According to r²SCAN+rVV10, SnO2(100) on KZnF3(110) has a work of separation per unit area of 1.63 J/m², a shortest interatomic distance across the interface of 1.93 Å and an interface dipole potential of 1.16 eV.
According to r²SCAN+rVV10, CaCO3(10-11) on BiNbO4(010), coincidence cell 2 has a work of separation per unit area of 0.761 J/m², a shortest interatomic distance across the interface of 2.37 Å and an interface dipole potential of 0.347 eV.
At the r²SCAN+rVV10 level, Fm-3m PbSe(100) on I4/mmm Ba2HfS4(001) shows a work of separation per unit area of 0.470 J/m², a shortest interatomic distance across the interface of 3.06 Å and an interface dipole potential of 0.922 eV.
According to r²SCAN+rVV10, ThO2(111) on BaZnO2(10-10) has a work of separation per unit area of 1.00 J/m², a shortest interatomic distance across the interface of 1.95 Å and an interface dipole potential of -0.104 eV.
According to r²SCAN+rVV10, Li(110) on hexagonal Co(0001), coincidence cell 2 has a work of separation per unit area of 2.20 J/m², a shortest interatomic distance across the interface of 2.41 Å and a contact potential V_c of -1.74 eV.
According to r²SCAN+rVV10, CoF2(100) on TiO2(101) (I4_1/amd) has a work of separation per unit area of 0.865 J/m², a shortest interatomic distance across the interface of 1.88 Å and an interface dipole potential of -0.192 eV.
According to r²SCAN+rVV10, Pd(111)/ZrO2(−111) (baddeleyite structure) (remark: this method failed a lab check: a work of adhesion's change between two substrates) has an interface separation energy of 1.32 J/m², a metal–substrate work of adhesion W_a (not exceeding 2σ_metal) of 1.32 J/m² and a wetting angle θ of 108 degrees.
At the r²SCAN+rVV10 level, Na2S(111) on Be2C(111), coincidence cell 2 shows a work of separation per unit area of 0.338 J/m², a shortest interatomic distance across the interface of 2.39 Å and an interface dipole potential of -1.41 eV.
At the r²SCAN+rVV10 level, BaTiF6(10-10) on GeAsSe(001) shows a work of separation per unit area of 0.186 J/m², a shortest interatomic distance across the interface of 2.99 Å and an interface dipole potential of 0.189 eV.
According to r²SCAN+rVV10, Os(10-10) on Ti3InN(100) has a work of separation per unit area of 5.26 J/m², a shortest interatomic distance across the interface of 2.36 Å and a contact potential V_c of 1.50 eV.
According to r²SCAN+rVV10, KCl(100) on SnTe(100) has a work of separation per unit area of 0.325 J/m², a shortest interatomic distance across the interface of 3.43 Å and an interface dipole potential of -0.852 eV.
According to r²SCAN+rVV10, Pd20Te7(11-20) on Cu(100) has a work of separation per unit area of 2.82 J/m², a shortest interatomic distance across the interface of 2.51 Å and a contact potential V_c of 0.294 eV.
According to r²SCAN+rVV10, the CaCl2O4 homobilayer has a separation energy per unit area of 0.332 J/m², a shear stiffness per unit area of 38.9 GPa/nm and a vertical separation Δz from the lower layer's top atom to the upper layer's bottom atom of 1.85 Å.
According to r²SCAN+rVV10, NaCl(110) on BiO2(100) has a work of separation per unit area of 0.495 J/m², a shortest interatomic distance across the interface of 2.21 Å and an interface dipole potential of 2.05 eV.
At the r²SCAN+rVV10 level, Ag(110) on LaInO3(100) (remark: this method failed a lab check: work of separation) shows a work of separation per unit area of 1.11 J/m².
According to r²SCAN+rVV10, SrF2(110) on Ca3BiN(110) has a work of separation per unit area of 0.814 J/m², a shortest interatomic distance across the interface of 2.20 Å and an interface dipole potential of -0.792 eV.